DFT results

Calculations on the (10-11) surface of FeV3N4 [P63/mmc] with r2SCAN meta-GGA yield a surface energy of 2.68 J/m². With r2SCAN meta-GGA, we obtain for the (210) surface of Nb5Se4 [I4/m] (remark: perhaps lowered by a distortion) a surface energy of 0.70 J/m². Calculations on the (110) surface of Na4Pt7Ga6 [Im-3m] with r2SCAN meta-GGA yield a surface energy of 1.11 J/m². Calculations on the (102̄) surface of monoclinic Al₂Zn₄AgLiO₈ [P2₁/c] with r2SCAN meta-GGA yield a surface energy of 0.98 J/m².